When a 2D slab of Sn3GeC4 is calculated with PBE (remark: doubtful: the cell and its end members may not have kept one structure), the energy of mixing from GeC and SnC as such sheets is 36.06 meV/atom.